Calculated properties

* Hg2Mg2SSe3 in P3m1, #156: DFT (PBEsol) (remark: doubtful: the gap is so narrow that the bands may be inverted) reciprocal of the direction-averaged inverse hole effective mass 0.140 m₀
* CsRbAg6Te4 in C2/m: DFT (PBEsol) reciprocal of the direction-averaged inverse hole effective mass 0.464 m₀
* In2Ga3P4Sb in Cm, #8: r2SCAN meta-GGA reciprocal of the direction-averaged inverse hole effective mass 0.168 m₀
* Cd2GeSiN4 in I-42m, #121, +1.5% biaxial strain parallel to (001): mBJ reciprocal of the direction-averaged inverse hole effective mass 1.874 m₀
* Hf3TiO8 in R-3m, #166, 16 GPa: WC reciprocal of the direction-averaged inverse hole effective mass 0.737 m₀
* C4H6N2Te4 in P-1, #2, 1 GPa: r²SCAN+D3(BJ)-ATM reciprocal of the direction-averaged inverse hole effective mass 0.614 m₀
* Tl2TaSBr5 in I4mm: HSE06 hybrid DFT (remark: doubtful) reciprocal of the direction-averaged inverse hole effective mass 1.513 m₀
* PtSSe in P6_3mc, #186, constrained to the HfSSe lattice: rev-vdW-DF2 reciprocal of the direction-averaged inverse hole effective mass 1.569 m₀, elastic stiffness c11 122.8 GPa, elastic stiffness c12 32.32 GPa, elastic stiffness c13 0.30 GPa, elastic stiffness c33 -1.67 GPa
* YLuTa2N4O2 in Fmm2, on the lattice of LaLuTa2N4O2: r2SCAN meta-GGA reciprocal of the direction-averaged inverse hole effective mass 0.378 m₀, median optical transition energy 5.017 eV
* BaSrHfS4 in Cmmm, #65: vdW-DF3-opt2 (remark: doubtful) reciprocal of the direction-averaged inverse hole effective mass 0.840 m₀
* paraelectric barium aluminum oxide, +2.4% biaxial strain parallel to (0001): r2SCAN meta-GGA (remark: doubtful) reciprocal of the direction-averaged inverse hole effective mass 2.655 m₀
* In2PbS5 in P1, on the lattice of In2SnS5: AM05 reciprocal of the direction-averaged inverse hole effective mass 0.707 m₀
* M'-YTaO4 in P2/c, +1.2% shear strain between [010] and [001]: DFT (PBEsol) reciprocal of the direction-averaged inverse hole effective mass 1.834 m₀, elastic strain energy 0.342 meV per atom, shearing stress 0.755 GPa
* GeSSe in Ima2, #46: optB88-vdW reciprocal of the direction-averaged inverse hole effective mass 1.673 m₀
* CAsF5N2OTe2 in P2_1/c, #14: r²SCAN+rVV10 (remark: doubtful) reciprocal of the direction-averaged inverse hole effective mass 3.166 m₀
* Mg2Zn2S3Se in R3m, #160: DFT-LDA reciprocal of the direction-averaged inverse hole effective mass 0.559 m₀
* beta-beryllium monoxide, +3% biaxial strain parallel to (100): mBEEF reciprocal of the direction-averaged inverse hole effective mass 1.491 m₀, median optical transition energy 15.07 eV, elastic strain energy 16.96 meV per atom, avg. in-plane stress (+ = tension) 12.70 GPa
* Sn2H2Cl4 in P2_1/c, #14: PBEsol+D3(BJ) (remark: doubtful) reciprocal of the direction-averaged inverse hole effective mass 2.392 m₀
* LiHg2AlSe4 in I-4, #82: r2SCAN meta-GGA reciprocal of the direction-averaged inverse hole effective mass 0.394 m₀, Voigt–Reuss–Hill shear modulus 16.84 GPa, Young's modulus E in the Hill approximation 44.85 GPa, elastic stiffness c11 58.45 GPa, elastic stiffness c12 39.07 GPa
* La2Ti2SiO9 in C2/m, #12: r2SCAN meta-GGA (remark: doubtful) reciprocal of the direction-averaged inverse hole effective mass 2.817 m₀
* YGaN2 in P3m1, #156, 3 GPa: r2SCAN meta-GGA (remark: doubtful) reciprocal of the direction-averaged inverse hole effective mass 8.854 m₀
* Sc2O3 in C2/m: SOGGA11 reciprocal of the direction-averaged inverse hole effective mass 2.709 m₀
* Ti2Au2AlTl in P-4m2, #115: r²SCAN+rVV10 reciprocal of the direction-averaged inverse hole effective mass 0.927 m₀
* PbCdSe2 in P63mc, -4.5% uniaxial strain along [11-20]: r2SCAN meta-GGA reciprocal of the direction-averaged inverse hole effective mass 0.344 m₀, elastic strain energy 6.999 meV per atom, tension-positive uniaxial stress -1.629 GPa